Calculated properties

rock-salt SrS (Fm-3m, no. 225) by vdW-DF3-opt2 -> formation energy -2.30 eV/atom [measured: formation enthalpy = -472.4 kJ/mol, or -2.448 eV/atom (298 K)]
Rb2TeI6 (Fm-3m, no. 225) by MS2 -> lattice constant a 11.720 Å
KCl by B3LYP -> static dielectric constant 5.3 [measured: static permittivity = 4.64 (302.5 K, at 1 MHz)]
zircon-type LuVO4 (I41/amd) by optB88-vdW -> formation energy -3.25 eV/atom